Compound, Space group, Case, Method, Remark, Result
AgZn2AlTe4, I-42m, -, r²SCAN, -, volume 29.6 A^3/atom
Ca6SeTe5, C2/m, -, r2SCAN+D3(BJ)-ATM, doubtful, electron band mass 0.37 m_0
CdZn4Se2Te3, R3m, -, r2SCAN+D4, -, volume 27.0 A^3/atom
Hf2NbS3Te3, P3m1, -, rVV10, without LO-TO splitting, highest phonon wavenumber at q = 0 (without LO–TO splitting) 303 1/cm
CaBi2S4, C2/m, -, GGA-PBEsol, -, volume 27.4 A^3/atom
Cd3Se2Te, P3m1, +1.5% biaxial strain parallel to (0001), HSE, -, volume 31.6 A^3/atom
ZnSnP2, P-4m2, +0.8% biaxial strain parallel to (001), r²SCAN, -, E(ε) − E(0) 1.014 meV atom⁻¹; average in-plane stress (tensile positive) 0.937 GPa
Al4TeSe2S, Pm, -, PET-MAD-S 1.6+D3(BJ) (machine-learned potential), -, ΔE_f -0.76 eV per atom
Ag2GaAlSe4, I-42m, -, HSE, -, calculated bandgap 1.31 eV
NiGa2S4, I-4, -, DFT-LDA, -, magnetic moment per atom 0.28 μB per atom
PbCdSe2, R-3m, +1% uniaxial strain along [0001], r²SCAN, without LO-TO splitting, highest phonon wavenumber at q = 0 (without LO–TO splitting) 155 1/cm
Cu2InGaSe2Te2, C2, -3% biaxial strain parallel to (001), GGA-PBEsol, -, lowest zone-centre optic mode frequency (negative when imaginary) 47.59 1/cm
Bi2O2Se, I4/mmm, +2.4% shear strain between [100] and [001], GGA-PBEsol, without LO-TO splitting, highest phonon wavenumber at q = 0 (without LO–TO splitting) 434 1/cm
TiCo2Ga, Fm-3m, +1.5% biaxial strain parallel to (001), PBEsol+DMFT, -, maximum long-time d-shell magnetic moment in the paramagnetic phase 0.383 μ_B; maximum equal-time d-shell moment 1.577 μ_B; QP mass enhancement 1.749
Hf3BN2, Immm, -2.25% biaxial strain parallel to (001), GGA-PBEsol, without LO-TO splitting, highest phonon wavenumber at q = 0 (without LO–TO splitting) 715 1/cm
Sr3InO, Pm-3m, -, SevenNet-0 (machine-learned potential), -, longitudinal wave velocity of the polycrystalline aggregate 4.126 km/s; S-wave velocity of the polycrystalline material 2.241 km/s; θ_D from elastic constants 244.2 K